Calculated properties

Task: estimate the LDA result for AlGaIn₄N₆ (space group P3m1).
Answer: computed band gap 0.32 eV